First-principles data

- eta2-CuAl: RPBE RPBE ΔΔE_ads (Cl − OH) 0.025 eV